Simulation summary

PBEsol run on Ag5In3Sb4 in Pmm2 finished: E_f = 0.07 eV per atom